Relaxed structures from a DFT study of interstitial H near the interface of Al2O3 on 4H-SiC(0001)

They can include metastable forms and reference structures, such as a clean host or a free molecule. Learned potentials proposed many of the starting structures, and made any amorphous part.

A periodic cell (Al50C75H5O81Si75, net moment 1 μB), relaxed in HSE06:
286
Lattice="11.0974 0 0 -0.4268 11.0892 0 0.2194 0.2714 24.2736" pbc="T T T"
C 8.169 0.782 0.134
C 4.255 4.345 0.118
C 10.314 3.059 0.23
C 7.303 3.724 0.217
C 6.505 6.636 0.17
C 3.402 7.494 0.169
C 0.424 8.182 0.21
C 5.579 9.613 0.173
C 0.046 0.065 0.29
C 5.167 1.492 0.329
C 8.664 8.89 0.257
C 2.579 10.448 0.27
C 2.2 2.308 0.373
C 1.276 5.207 0.366
C 9.445 5.954 0.439
Si 6.478 0.245 0.814
Si 8.595 2.502 0.803
Si 5.602 3.245 0.847
Si 6.874 8.376 0.784
Si 0.446 1.815 0.891
Si 7.71 5.425 0.902
Si 1.697 6.983 0.854
Si 3.92 9.168 0.88
Si 0.864 9.872 0.886
Si 8.99 10.659 0.861
Si 3.48 1.045 0.985
Si 2.624 4.034 0.998
Si 9.899 7.677 0.992
Si 10.693 4.717 1.06
H 4.726 6.218 1.879
C 6.461 0.277 2.732
C 8.591 2.505 2.735
C 6.891 8.416 2.717
C 3.463 1.04 2.83
C 0.482 1.783 2.784
C 5.593 3.26 2.758
C 2.615 4.011 2.85
C 7.716 5.454 2.796
C 1.753 6.945 2.771
C 9.871 7.688 2.848
C 3.885 9.173 2.767
C 0.909 9.903 2.779
C 9.015 10.649 2.76
C 10.711 4.722 2.891
C 4.734 6.215 2.964
Si 1.748 0.537 3.423
Si 9.86 1.284 3.401
Si 6.883 2.01 3.371
Si 3.906 2.772 3.443
Si 8.989 4.219 3.438
Si 8.149 7.186 3.415
Si 5.188 7.963 3.427
Si 2.182 8.67 3.414
Si 10.293 9.422 3.422
Si 7.31 10.142 3.381
Si 4.333 10.889 3.41
Si 0.904 3.491 3.465
Si 6.033 4.96 3.454
Si 3.011 5.733 3.48
Si 0.054 6.462 3.462
C 1.754 0.539 5.311
C 9.864 1.286 5.3
C 6.876 2.014 5.281
C 3.897 2.765 5.327
C 0.908 3.493 5.341
C 9.003 4.231 5.325
C 6.025 4.972 5.334
C 0.054 6.459 5.34
C 8.15 7.195 5.31
C 5.176 7.95 5.318
C 2.186 8.669 5.311
C 10.295 9.424 5.31
C 7.307 10.146 5.284
C 4.319 10.89 5.301
C 3.025 5.723 5.354
Si 6.455 0.288 5.917
Si 3.464 1.033 5.931
Si 0.475 1.767 5.943
Si 8.575 2.507 5.933
Si 5.61 3.249 5.942
Si 10.717 4.728 5.95
Si 7.731 5.471 5.947
Si 4.747 6.217 5.949
Si 9.861 7.697 5.934
Si 6.88 8.432 5.941
Si 3.891 9.171 5.944
Si 0.906 9.902 5.937
Si 9.008 10.65 5.924
Si 2.612 3.991 5.96
Si 1.754 6.953 5.967
C 6.444 0.286 7.804
C 3.464 1.035 7.815
C 0.481 1.767 7.825
C 8.571 2.51 7.82
C 5.611 3.257 7.824
C 2.615 3.991 7.84
C 10.719 4.728 7.832
C 7.739 5.48 7.822
C 4.748 6.217 7.833
C 1.757 6.945 7.845
C 9.865 7.7 7.811
C 6.875 8.43 7.824
C 3.886 9.17 7.834
C 0.909 9.897 7.821
C 9.006 10.652 7.809
Si 8.139 0.781 8.445
Si 5.176 1.529 8.435
Si 10.283 2.994 8.441
Si 8.579 8.926 8.449
Si 10.722 11.124 8.44
Si 2.192 2.266 8.458
Si 7.315 3.77 8.466
Si 4.328 4.487 8.454
Si 1.33 5.217 8.471
Si 9.442 5.981 8.454
Si 6.462 6.703 8.469
Si 3.464 7.444 8.47
Si 0.472 8.172 8.463
Si 5.596 9.655 8.47
Si 2.608 10.407 8.464
C 8.116 0.776 10.339
C 5.176 1.545 10.304
C 10.27 2.981 10.319
C 4.33 4.482 10.344
C 9.459 5.999 10.323
C 8.573 8.934 10.324
C 10.727 11.111 10.321
C 2.198 2.274 10.365
C 7.325 3.795 10.378
C 1.329 5.2 10.373
C 6.467 6.698 10.351
C 3.455 7.439 10.364
C 0.482 8.159 10.354
C 5.584 9.648 10.373
C 2.608 10.421 10.366
Si 0.472 1.756 10.905
Si 8.554 2.498 10.902
Si 5.625 3.261 10.926
Si 10.688 4.721 10.945
Si 8.997 10.653 10.911
Si 6.401 0.288 10.987
Si 3.489 1.062 10.968
Si 2.626 3.998 10.954
Si 7.789 5.54 11.042
Si 4.764 6.214 10.954
Si 1.752 6.916 10.977
Si 9.857 7.721 10.969
Si 6.875 8.417 11.004
Si 3.875 9.162 10.967
Si 0.905 9.878 10.959
H 0.495 1.708 12.379
H 4.733 6.187 12.444
O 10.576 4.658 12.525
O 9.074 10.737 12.543
O 6.172 0.336 12.614
O 3.635 1.159 12.643
O 8.435 2.437 12.562
O 5.618 3.193 12.596
O 2.783 4.018 12.633
O 1.836 6.872 12.639
O 9.748 7.901 12.62
O 6.911 8.284 12.6
O 3.748 9.257 12.618
O 0.887 9.682 12.601
O 8.005 5.711 12.669
Al 4.241 10.831 13.482
Al 4.028 2.915 13.558
Al 8.116 7.432 13.56
Al 9.563 1.049 13.749
Al 9.362 4.105 13.664
Al 2.013 8.494 13.68
Al 10.163 9.442 13.693
Al 6.91 2.37 13.757
Al 2.555 5.429 13.934
O 10.327 2.62 14.133
O 10.474 11.124 14.41
O 7.957 1.034 14.602
O 5.145 1.963 14.638
O 7.745 3.778 14.586
O 8.698 8.909 14.617
O 2.718 10.146 14.605
O 3.938 4.405 14.725
O 2.878 7.093 14.731
O 0.477 8.786 14.78
O 2.02 1.673 14.885
Al 1.085 11.049 14.879
O 1.268 4.553 14.955
O 9.772 5.228 15.049
Al 0.705 2.803 15.055
O 5.14 10.483 15.149
O 7.63 6.826 15.241
Al 7.958 5.145 15.72
Al 6.682 11.194 15.779
Al 0.144 5.494 15.976
Al 3.817 9.623 16.079
Al 4.741 1.38 16.244
Al 8.142 8.392 16.222
Al 4.442 4.401 16.412
Al 2.84 7.172 16.489
O 10.953 2.402 16.631
O 0.972 6.899 16.618
Al 0.371 8.627 16.606
O 0.578 10.687 16.626
O 6.227 4.384 16.755
O 4.521 8.014 16.848
O 6.399 1.392 16.893
O 2.305 8.893 16.857
O 7.369 10.027 16.89
O 3.466 11.13 17.035
O 4.044 2.782 17.121
O 9.699 8.466 17.15
O 8.888 5.078 17.309
O 3.251 5.54 17.262
Al 0.227 0.96 17.564
O 0.346 4.712 17.629
Al 6.846 2.959 17.694
Al 10.035 3.582 17.744
O 7.278 7.457 17.72
Al 1.908 10.453 17.864
O 8.527 2.641 18.085
Al 5.616 7.787 18.241
O 1.837 1.114 18.38
Al 1.878 5.174 18.408
Al 8.638 6.49 18.351
O 9.649 11.24 18.54
Al 3.275 2.126 18.564
O 0.578 9.074 18.617
Al 7.128 10.329 18.673
O 5.546 9.508 18.877
Al 9.894 9.074 18.973
O 10.631 2.626 19.223
O 2.372 3.561 19.198
O 4.609 1.212 19.447
Al 9.148 1.476 19.396
O 6.163 3.473 19.359
O 9.827 7.244 19.405
O 2.686 10.02 19.364
O 7.37 0.829 19.546
O 5.362 6.482 19.569
O 8.189 9.319 19.605
Al 4.307 10.498 19.639
O 1.676 6.439 19.671
O 8.145 5.512 19.75
Al 1.781 8.406 19.821
Al 6.48 5.134 19.94
Al 1.008 2.832 20.105
Al 5.925 2.052 20.441
O 3.393 8.133 20.576
Al 9.443 6.289 20.905
O 1.504 1.36 21.042
O 10.193 9.712 20.962
O 9.622 1.189 21.203
O 0.673 4.166 21.193
Al 4.418 6.919 21.177
Al 1.489 5.802 21.414
Al 8.509 9.207 21.403
O 4.502 10.39 21.413
Al 11.143 0.268 21.496
O 1.348 9.097 21.487
O 4.389 2.527 21.595
O 3.366 5.445 21.59
O 11.027 6.841 21.728
O 8.307 7.417 21.666
O 7.198 2.352 21.793
O 6.495 5.157 21.762
O 5.78 7.999 21.807
O 9.257 4.697 22.018
Al 3.008 9.39 21.961
O 7.283 10.407 21.964
Al 2.964 1.421 22.127
Al 8.27 0.975 22.387
Al 7.664 3.971 22.519
Al 6.9 6.829 22.495
Al -0.011 8.525 22.521
Al 5.757 9.673 22.466
Al 3.875 4.013 22.576
Al 10.838 4.198 22.74
O 2.746 10.957 23.044
O 3.422 8.112 23.055
O 9.345 9.129 23.132
O 0.372 0.325 23.15
O 2.562 2.781 23.185
O 1.212 5.247 23.23
H 5.362 1.771 23.509
H 9.713 6.271 23.624
Si 4.937 6.4 24.211

A periodic cell (Al50C75H5O81Si75, net moment 1 μB), relaxed in HSE06:
286
Lattice="11.0974 0 0 -0.4268 11.0892 0 0.2194 0.2714 24.2736" pbc="T T T"
C 4.183 4.48 0.011
C 8.133 0.832 0.133
C 6.369 6.702 0.071
C 10.274 3.105 0.236
C 7.248 3.776 0.201
C 0.373 8.217 0.231
C 5.525 9.658 0.151
C 0.017 0.114 0.318
C 5.113 1.565 0.321
C 8.607 8.935 0.274
C 2.543 10.473 0.282
C 2.168 2.347 0.37
C 1.227 5.256 0.376
C 9.364 6.007 0.431
C 3.345 7.524 0.661
Si 6.429 0.305 0.798
Si 8.549 2.556 0.801
Si 5.53 3.344 0.807
Si 6.808 8.419 0.771
Si 0.411 1.865 0.908
Si 7.607 5.489 0.87
Si 1.611 7.025 0.928
Si 3.874 9.248 0.939
Si 0.826 9.91 0.902
Si 8.95 10.704 0.865
Si 3.435 1.087 0.989
Si 2.585 4.094 0.966
Si 9.837 7.722 1.004
Si 10.629 4.769 1.056
H 4.744 6.198 1.897
C 6.416 0.323 2.723
C 8.544 2.552 2.729
C 5.539 3.316 2.737
C 6.838 8.454 2.708
C 3.423 1.079 2.836
C 0.442 1.831 2.796
C 2.577 4.054 2.83
C 7.654 5.505 2.777
C 1.671 6.98 2.834
C 3.851 9.239 2.822
C 0.866 9.941 2.794
C 8.975 10.694 2.763
C 10.661 4.769 2.889
C 9.819 7.728 2.859
C 4.696 6.249 2.975
Si 1.707 0.579 3.429
Si 9.817 1.331 3.401
Si 6.833 2.059 3.355
Si 3.86 2.817 3.436
Si 8.936 4.267 3.427
Si 8.096 7.229 3.414
Si 5.141 8 3.435
Si 2.138 8.712 3.439
Si 10.248 9.462 3.429
Si 7.265 10.185 3.373
Si 4.296 10.944 3.435
Si 0.863 3.54 3.46
Si 5.984 5.001 3.467
Si 2.968 5.773 3.481
Si -0.011 6.5 3.493
C 1.718 0.577 5.317
C 9.825 1.326 5.301
C 6.835 2.053 5.272
C 3.859 2.804 5.325
C 0.872 3.535 5.339
C 8.961 4.272 5.319
C 5.991 5.004 5.345
C 8.107 7.232 5.311
C 5.138 7.984 5.326
C 2.149 8.707 5.33
C 10.256 9.46 5.316
C 7.267 10.183 5.28
C 4.285 10.935 5.319
C 2.989 5.758 5.358
C 0.005 6.494 5.362
Si 6.421 0.328 5.92
Si 3.428 1.074 5.937
Si 0.439 1.806 5.941
Si 8.535 2.547 5.927
Si 5.572 3.283 5.944
Si 9.818 7.734 5.943
Si 6.84 8.469 5.944
Si 0.868 9.94 5.944
Si 8.97 10.687 5.924
Si 2.576 4.029 5.963
Si 10.676 4.763 5.955
Si 7.693 5.508 5.951
Si 4.71 6.251 5.954
Si 1.715 6.986 5.974
Si 3.857 9.209 5.952
C 6.417 0.321 7.807
C 3.433 1.068 7.819
C 0.45 1.8 7.824
C 8.538 2.543 7.818
C 5.58 3.287 7.827
C 2.585 4.022 7.843
C 10.686 4.757 7.836
C 7.708 5.512 7.827
C 4.717 6.247 7.838
C 9.831 7.732 7.819
C 6.844 8.464 7.826
C 3.857 9.203 7.84
C 0.877 9.929 7.826
C 8.975 10.684 7.809
C 1.725 6.975 7.852
Si 8.112 0.813 8.445
Si 5.147 1.56 8.437
Si 10.252 3.023 8.439
Si 10.693 11.156 8.439
Si 2.162 2.297 8.46
Si 7.283 3.8 8.469
Si 4.299 4.517 8.458
Si 1.299 5.245 8.476
Si 9.411 6.01 8.458
Si 6.43 6.736 8.472
Si 3.434 7.475 8.473
Si 0.442 8.204 8.465
Si 8.548 8.958 8.453
Si 5.569 9.689 8.474
Si 2.579 10.438 8.464
C 8.098 0.801 10.341
C 5.153 1.569 10.306
C 10.248 3.004 10.314
C 9.434 6.022 10.326
C 8.55 8.959 10.327
C 10.705 11.137 10.319
C 2.175 2.298 10.367
C 7.301 3.818 10.384
C 4.307 4.507 10.35
C 1.304 5.223 10.382
C 6.439 6.729 10.352
C 3.432 7.466 10.365
C 0.459 8.186 10.355
C 5.564 9.68 10.38
C 2.586 10.445 10.365
Si 0.449 1.781 10.902
Si 8.537 2.522 10.901
Si 5.602 3.283 10.934
Si 10.661 4.741 10.946
Si 8.98 10.674 10.912
Si 6.385 0.319 10.986
Si 3.466 1.082 10.964
Si 2.606 4.02 10.959
Si 7.76 5.568 11.043
Si 4.739 6.242 10.956
Si 1.729 6.942 10.977
Si 9.836 7.742 10.964
Si 6.853 8.444 11.011
Si 3.855 9.19 10.964
Si 0.885 9.904 10.959
H 0.473 1.731 12.376
H 4.709 6.213 12.447
O 10.541 4.653 12.525
O 9.078 10.74 12.544
O 6.18 0.387 12.622
O 3.62 1.164 12.638
O 8.436 2.449 12.562
O 5.602 3.188 12.605
O 2.778 4.02 12.638
O 1.826 6.896 12.636
O 9.739 7.907 12.615
O 6.898 8.316 12.609
O 3.744 9.281 12.617
O 0.884 9.709 12.603
O 7.957 5.747 12.665
Al 4.25 10.858 13.501
Al 4.018 2.884 13.561
Al 8.099 7.433 13.552
Al 6.903 2.319 13.732
Al 9.364 4.045 13.669
Al 2.046 8.492 13.661
Al 10.171 9.427 13.684
Al 9.574 1.017 13.766
Al 2.573 5.399 13.944
O 10.34 2.584 14.139
O 10.472 11.093 14.436
O 7.968 1.006 14.601
O 5.122 1.891 14.627
O 7.738 3.744 14.576
O 8.704 8.898 14.614
O 2.744 10.128 14.619
O 3.944 4.355 14.739
O 2.914 7.061 14.718
O 0.512 8.782 14.759
O 2.026 1.628 14.882
O 1.279 4.517 14.947
Al 1.094 11 14.873
O 9.777 5.182 15.045
Al 0.722 2.766 15.056
O 7.649 6.806 15.245
O 5.171 10.45 15.158
Al 7.968 5.113 15.701
Al 6.715 11.155 15.789
Al 0.154 5.458 15.963
Al 3.847 9.583 16.08
Al 8.176 8.365 16.218
Al 4.763 1.323 16.251
Al 4.458 4.345 16.423
Al 2.869 7.124 16.478
O 10.984 2.365 16.634
O 0.993 6.866 16.574
Al 0.421 8.594 16.572
O 0.61 10.627 16.631
O 6.242 4.343 16.758
O 4.558 7.975 16.833
O 6.425 1.354 16.886
O 2.339 8.841 16.867
O 7.42 9.998 16.904
O 4.073 2.724 17.137
O 9.753 8.442 17.113
O 3.494 11.074 17.055
O 8.891 5.021 17.294
O 3.266 5.492 17.255
Al 0.261 0.914 17.55
O 0.361 4.685 17.619
Al 6.875 2.913 17.68
Al 10.062 3.539 17.742
O 7.339 7.447 17.73
Al 1.934 10.403 17.885
O 8.554 2.6 18.077
Al 5.658 7.755 18.218
Al 8.65 6.41 18.341
O 1.862 1.062 18.375
Al 1.905 5.103 18.403
O 9.683 11.228 18.529
Al 3.312 2.051 18.582
O 0.621 8.999 18.639
Al 7.202 10.289 18.698
Al 9.947 8.948 18.9
O 5.614 9.469 18.873
O 10.652 2.615 19.237
O 2.388 3.493 19.186
Al 9.19 1.45 19.393
O 6.185 3.402 19.35
O 9.867 7.16 19.358
O 2.669 9.99 19.413
O 4.65 1.109 19.458
O 5.435 6.372 19.456
O 7.419 0.79 19.559
O 8.331 9.326 19.64
O 1.703 6.383 19.651
Al 4.322 10.379 19.668
O 8.187 5.443 19.752
Al 1.869 8.31 19.799
Al 6.526 5.052 19.909
Al 1.038 2.776 20.12
Al 5.952 1.98 20.432
O 3.581 8.05 20.353
Al 9.502 6.218 20.88
O 1.543 1.29 21.036
Al 4.512 6.769 21.01
O 10.39 9.642 21.115
O 9.664 1.154 21.206
O 0.699 4.109 21.211
O 3.406 5.265 21.401
Al 1.539 5.741 21.39
Al 8.614 9.204 21.438
O 4.538 10.228 21.442
Al 11.18 0.266 21.546
O 4.409 2.409 21.6
O 6.021 8.039 21.605
O 1.592 8.666 21.605
O 6.477 5.214 21.737
O -0.054 6.731 21.722
O 8.474 7.396 21.677
O 7.218 2.363 21.778
O 9.251 4.662 22.013
Al 3.263 8.989 21.983
O 7.371 10.433 21.958
Al 2.989 1.275 22.154
Al 8.301 1.005 22.389
Al 7.013 6.878 22.432
Al 5.889 9.639 22.431
Al 3.84 3.927 22.52
Al 7.641 3.989 22.513
Al 0.038 8.439 22.514
Al 10.847 4.213 22.74
O 4.024 7.353 22.707
O 2.794 10.781 23.056
O 0.437 0.439 23.188
O 2.58 2.687 23.178
O 1.263 5.237 23.23
O 9.328 9.156 23.175
H 5.306 1.813 23.501
H 9.66 6.323 23.616
Si 4.71 6.625 24.137

A periodic cell (Al50C75H5O81Si75, charge -1), relaxed in HSE06:
286
Lattice="11.0974 0 0 -0.4268 11.0892 0 0.2194 0.2714 24.2736" pbc="T T T"
C 8.164 0.786 0.14
C 4.246 4.327 0.141
C 10.299 3.052 0.245
C 7.291 3.723 0.22
C 6.501 6.634 0.16
C 3.387 7.5 0.215
C 0.41 8.183 0.208
C 5.571 9.624 0.179
C 0.034 0.061 0.294
C 5.16 1.491 0.339
C 8.647 8.887 0.259
C 2.57 10.454 0.284
C 2.185 2.305 0.379
C 1.256 5.205 0.369
C 9.436 5.952 0.445
Si 6.472 0.248 0.818
Si 8.581 2.505 0.808
Si 6.859 8.358 0.772
Si 0.434 1.811 0.893
Si 5.59 3.248 0.852
Si 7.692 5.435 0.891
Si 1.679 6.982 0.861
Si 3.915 9.174 0.889
Si 0.854 9.869 0.885
Si 8.977 10.655 0.861
Si 3.471 1.05 0.99
Si 2.619 4.033 0.993
Si 9.886 7.676 0.988
Si 10.68 4.716 1.065
H 4.734 6.212 1.868
C 6.455 0.279 2.739
C 8.582 2.504 2.743
C 6.881 8.416 2.717
C 3.457 1.042 2.837
C 0.474 1.78 2.789
C 5.588 3.258 2.768
C 7.708 5.452 2.797
C 1.74 6.944 2.778
C 9.863 7.687 2.849
C 3.879 9.177 2.776
C 0.901 9.903 2.782
C 9.007 10.647 2.763
C 2.603 4.011 2.851
C 10.7 4.72 2.898
C 4.728 6.214 2.953
Si 1.741 0.537 3.422
Si 9.851 1.283 3.4
Si 6.876 2.011 3.376
Si 3.899 2.775 3.442
Si 8.977 4.22 3.438
Si 6.024 4.963 3.449
Si 8.139 7.184 3.409
Si 5.181 7.957 3.422
Si 2.175 8.669 3.412
Si 10.285 9.42 3.42
Si 7.302 10.139 3.379
Si 4.328 10.89 3.412
Si 0.896 3.491 3.463
Si 3.009 5.733 3.472
Si 0.044 6.461 3.462
C 1.75 0.538 5.312
C 9.859 1.285 5.302
C 6.871 2.013 5.287
C 3.892 2.765 5.329
C 0.903 3.492 5.342
C 8.997 4.231 5.328
C 6.02 4.972 5.335
C 0.048 6.458 5.341
C 8.145 7.195 5.309
C 5.171 7.949 5.317
C 2.182 8.669 5.312
C 10.29 9.423 5.31
C 7.302 10.145 5.285
C 4.315 10.89 5.304
C 3.021 5.722 5.351
Si 6.451 0.287 5.917
Si 3.46 1.034 5.93
Si 0.471 1.767 5.94
Si 8.57 2.507 5.932
Si 5.605 3.25 5.94
Si 10.712 4.727 5.947
Si 7.725 5.471 5.944
Si 4.742 6.216 5.945
Si 9.856 7.696 5.93
Si 6.875 8.431 5.938
Si 3.888 9.17 5.941
Si 0.902 9.901 5.934
Si 9.004 10.649 5.922
Si 2.608 3.992 5.957
Si 1.75 6.951 5.963
C 6.443 0.286 7.804
C 3.462 1.035 7.814
C 0.479 1.767 7.824
C 8.569 2.51 7.821
C 5.609 3.257 7.823
C 2.614 3.991 7.839
C 10.717 4.728 7.83
C 7.737 5.48 7.821
C 4.746 6.216 7.832
C 1.755 6.944 7.842
C 9.862 7.7 7.808
C 6.873 8.43 7.821
C 3.884 9.169 7.832
C 0.907 9.896 7.819
C 9.004 10.651 7.807
Si 8.138 0.78 8.443
Si 5.175 1.529 8.433
Si 10.282 2.993 8.438
Si 9.441 5.98 8.45
Si 8.578 8.925 8.446
Si 10.721 11.124 8.436
Si 2.191 2.266 8.456
Si 7.312 3.769 8.465
Si 4.327 4.487 8.453
Si 1.329 5.216 8.469
Si 6.459 6.703 8.466
Si 3.462 7.444 8.467
Si 0.471 8.171 8.457
Si 5.595 9.655 8.467
Si 2.607 10.407 8.46
C 8.118 0.775 10.337
C 5.177 1.544 10.301
C 10.272 2.98 10.315
C 4.331 4.482 10.344
C 9.46 5.998 10.316
C 6.466 6.699 10.346
C 0.483 8.158 10.345
C 8.575 8.934 10.32
C 10.729 11.11 10.316
C 2.199 2.273 10.363
C 7.324 3.794 10.377
C 1.33 5.199 10.371
C 3.456 7.439 10.36
C 5.585 9.648 10.369
C 2.61 10.42 10.361
Si 0.474 1.755 10.901
Si 8.556 2.497 10.899
Si 5.625 3.26 10.928
Si 10.688 4.72 10.939
Si 9 10.652 10.91
Si 6.403 0.287 10.983
Si 3.491 1.06 10.965
Si 2.628 3.997 10.956
Si 7.789 5.542 11.037
Si 4.764 6.215 10.95
Si 1.752 6.917 10.973
Si 9.86 7.72 10.963
Si 6.877 8.418 11.001
Si 3.877 9.162 10.964
Si 0.907 9.876 10.952
H 0.496 1.708 12.374
H 4.736 6.19 12.44
O 10.577 4.655 12.518
O 9.087 10.739 12.54
O 6.178 0.336 12.608
O 3.64 1.154 12.637
O 8.444 2.435 12.556
O 5.617 3.186 12.597
O 2.788 4.014 12.633
O 1.837 6.875 12.631
O 9.761 7.898 12.611
O 6.919 8.29 12.596
O 3.755 9.256 12.613
O 0.893 9.677 12.591
O 8.003 5.721 12.656
Al 4.252 10.832 13.489
Al 4.024 2.9 13.568
Al 8.127 7.434 13.554
Al 9.379 4.094 13.669
Al 2.029 8.492 13.677
Al 10.191 9.438 13.689
Al 9.58 1.041 13.752
Al 6.919 2.368 13.752
Al 2.569 5.419 13.941
O 10.345 2.611 14.129
O 10.501 11.123 14.403
O 7.969 1.035 14.592
O 5.148 1.945 14.634
O 7.76 3.777 14.568
O 8.721 8.91 14.603
O 2.736 10.15 14.599
O 3.949 4.393 14.727
O 2.89 7.084 14.717
O 0.502 8.789 14.772
O 2.048 1.682 14.864
O 1.278 4.549 14.947
Al 1.11 11.054 14.892
O 9.79 5.215 15.044
Al 0.723 2.799 15.054
O 5.162 10.477 15.138
O 7.657 6.819 15.217
Al 7.96 5.14 15.714
Al 6.694 11.199 15.775
Al 0.157 5.492 15.974
Al 3.845 9.617 16.079
Al 8.187 8.403 16.219
Al 4.752 1.381 16.252
Al 4.46 4.402 16.42
Al 2.864 7.169 16.48
O 10.987 2.387 16.625
O 0.987 6.899 16.601
Al 0.402 8.63 16.602
O 0.614 10.697 16.632
O 6.252 4.363 16.722
O 4.546 8.018 16.798
O 2.321 8.886 16.843
O 6.413 1.395 16.885
O 7.41 10.05 16.872
O 3.486 11.122 17.033
O 4.051 2.782 17.124
O 9.75 8.517 17.129
O 3.249 5.531 17.24
O 8.897 5.066 17.296
Al 0.262 0.963 17.594
O 0.362 4.705 17.619
Al 6.868 2.957 17.7
Al 10.054 3.573 17.733
O 7.348 7.5 17.66
Al 1.934 10.425 17.884
O 8.554 2.627 18.07
Al 5.657 7.756 18.198
O 1.877 1.086 18.406
Al 1.893 5.173 18.408
Al 8.621 6.465 18.354
Al 3.293 2.128 18.578
O 0.609 9.075 18.639
O 9.685 11.225 18.551
Al 7.143 10.321 18.653
O 5.566 9.508 18.836
Al 9.909 9.068 18.964
O 10.668 2.594 19.19
O 2.373 3.555 19.204
O 6.178 3.46 19.344
O 5.454 6.428 19.327
O 2.759 9.938 19.349
O 4.624 1.209 19.445
Al 9.165 1.46 19.389
O 9.812 7.243 19.386
O 7.394 0.821 19.527
O 8.197 9.32 19.592
Al 4.352 10.495 19.628
O 8.165 5.472 19.744
O 1.646 6.429 19.656
Al 6.459 5.159 19.908
Al 1.809 8.37 19.85
Al 1.013 2.825 20.118
Al 5.929 2.068 20.445
O 3.356 8.06 20.711
Al 9.412 6.291 20.9
O 10.166 9.697 20.978
O 1.514 1.353 21.051
O 9.65 1.206 21.198
O 0.628 4.147 21.197
Al 1.437 5.785 21.399
Al 8.472 9.19 21.394
O 4.487 10.439 21.412
Al 11.155 0.246 21.492
O 1.323 9.186 21.481
O 4.383 2.54 21.596
O 8.259 7.405 21.647
O 6.503 5.136 21.727
O 3.231 5.421 21.653
O 11.014 6.87 21.702
O 7.203 2.352 21.792
Al 4.221 7.022 21.805
O 5.782 8.127 21.79
O 9.248 4.703 22.033
Al 2.986 9.45 21.952
O 7.302 10.452 21.958
Al 2.975 1.435 22.132
Al 8.297 1.001 22.386
Al 7.647 3.991 22.51
Al 6.8 6.846 22.454
Al -0.035 8.549 22.502
Al 5.773 9.749 22.465
Al 3.86 4.025 22.591
Al 10.808 4.182 22.752
O 3.345 8.16 23.097
O 9.318 9.11 23.134
O 2.744 10.979 23.062
O 0.344 0.312 23.154
O 2.543 2.781 23.192
O 1.13 5.262 23.245
H 5.358 1.777 23.519
H 9.7 6.269 23.631
Si 4.926 6.383 24.088
